Simulation summary

formula  symmetry  system  theory  remark  result
3C-SiC  F-43m  -1% uniaxial strain along [001]  PET-OMAD-S (machine-learned potential)  -  strain energy per atom 0.934 meV/atom; uniaxial stress σ (positive in tension) -2.901 GPa
hexagonal Na3Sb  P63/mmc  -2% biaxial strain in the (0001) plane  PET-OMat-S (machine-learned potential)  -  strain energy per atom 3.983 meV/atom; mean in-plane normal stress in the tension-positive convention -1.139 GPa
rock-salt sodium fluoride  -  +2% [111] uniaxial strain, lateral dimensions fixed  PBE+D3  -  strain energy per atom 1.056 meV/atom; uniaxial stress σ (positive in tension) 1.376 GPa
body-centered tetragonal indium  -  +3% [100] uniaxial strain, lateral dimensions fixed  GGA-PBE  doubtful  strain energy per atom 2.856 meV/atom